First-principles data

According to r2SCAN ΔSCF, a Ga atom (with a share of the trapped electrons; neighbours O at 1.87, 1.92 and 1.93 Å; nearest metal Zn at 2.34 Å; 3.14 Å from the defect) at interstitial H (charge -1; as a hydroxyl; nearest metals In at 2.5 Å, Ga at 2.6 Å, In at 2.8 Å, In at 2.8 Å and Zn at 2.9 Å) in low-density a-InGaZnO₄ (ρ = 5.53 g/cm³) (remark: not checked against measurements; a learned potential made the glass; it may ionize in a larger cell; metals trap two of the electrons, and in HSE06 such forms are almost never as stable as charge +1; without the cell's charged background, about 0.2 eV higher per unit of positive charge) has a Ga 2p core-level binding energy shift relative to the Ga average in the defect-free film of -0.74 eV.